DFT-PBEsol run on MgLaSc2Pd4 [#166], (11-20) face, 11.4 Å thick layer finished: work function = 3.6 eV
DFT-PBEsol run on HfNb4N5 [I4/m], (100) surface, 10.5 Å film finished: work function = 3.4 eV
DFT-PBEsol run on Y2Co2Ga [#65], (100) face, 7.4 Å thick layer finished: work function = 3.6 eV
PBEsol+SOC run on yttrium monosulfide, (001)-cut slab, thickness: approx. 11 Å finished: work function = 2.5 eV
DFT-r2SCAN run on Ta4VMo [P4/mmm], (110) surface, 9.0 Å film finished: work function = 4.8 eV
DFT (LDA) run on BaZn2Si2 [#139], (100) face, 4.4 Å thick layer finished: work function = 3.3 eV
optB86b-vdW run on Fe3As [#194], (10-10) face, 4.3 Å thick layer finished: work function = 4.7 eV
DFT-r2SCAN run on Mg5Sn2 [#72], (010) face, 14.1 Å thick layer finished: work function = 3.7 eV
DFT-HSE06 run on BaRh2Zn [R-3m], (11-20) surface, 6.6 Å film finished: work function = 3.1 eV
vdW-DF2 run on ScMnGe [P4/nmm], (100) surface, 9.5 Å film finished: work function = 3.6 eV
HSE12 run on WIr, (110) film, about 8 Å thick ({100} on the underlying cubic axes) finished: work function = 4.9 eV
DFT-r2SCAN run on NpRu2Si2 [#139], (100) face, 6.2 Å thick layer finished: work function = 4.3 eV
DFT (LDA) run on NiGe4 [#125], (101) face, 7.6 Å thick layer finished: work function = 4.6 eV
DFT-HSE06 run on YFeGe [I4/mmm], (100) surface, 4.0 Å film (remark: doubtful) finished: work function = 3.4 eV
optB86b-vdW run on RuAl2 [#70], (001) face, 4.4 Å thick layer finished: work function = 4.7 eV
DFT-PBEsol run on Zr5FePt2 [#55], (100) face, 7.2 Å thick layer finished: work function = 3.2 eV
DFT-HSE06 run on SrPdP [#194], (11-20) face, 10.2 Å thick layer finished: work function = 3.7 eV
DFT-r2SCAN run on PbFe2SnO6 [#31], (110) face, 8.9 Å thick layer (remark: not the ground state) finished: work function = 4.8 eV
DFT-r2SCAN run on Sr2AgZn [#38], (010) face, 4.5 Å thick layer finished: work function = 2.5 eV
DFT-PBEsol run on HfCo4Ge6 [#121], (001) face, 12.8 Å thick layer finished: work function = 5.0 eV
HISS run on HfRuFeGa [#216], (110) face, 8.6 Å thick layer finished: work function = 4.4 eV
r2SCAN+SOC run on HfMo2N3 [#182], (10-10) face, 4.3 Å thick layer finished: work function = 3.4 eV
vdW-DF3-opt1 run on HfZr2N [#36], (100) face, 8.0 Å thick layer finished: work function = 3.3 eV
PBEsol+SOC run on Ce2Ni2Sn [#71], (010) face, 11.5 Å thick layer finished: work function = 4.0 eV
DFT-HSE06 run on Au3SbBi2, (100)-cut slab, film thickness ca. 14 Å, Miller–Bravais indices {11-20} in the hexagonal parent, Sn substitution at the outermost Bi positions finished: work function = 4.2 eV
GAM run on Ta6VFe [#139], (100) face, 4.5 Å thick layer finished: work function = 4.4 eV
DFT (LDA) run on Cu2InSn [#59], (100) face, 4.1 Å thick layer finished: work function = 4.4 eV
DFT-PBEsol run on Ba6IrPt [R-3], (11-20) surface, 11.4 Å film finished: work function = 2.2 eV
HSE03 run on PtAg3 [#221], (311) face, 3.6 Å thick layer (remark: doubtful) finished: work function = 4.3 eV
AM05 run on Mn2Bi3, (0001)-cut slab, around 9 angstroms thick, outermost manganese swapped out for titanium finished: work function = 3.2 eV
DFT-r2SCAN run on eta-AuSn4 [#68], (010) face, 11.8 Å thick layer finished: work function = 4.1 eV
DFT-PBEsol run on Pd2AgCuIn [#160], (11-20) face, 7.2 Å thick layer finished: work function = 4.4 eV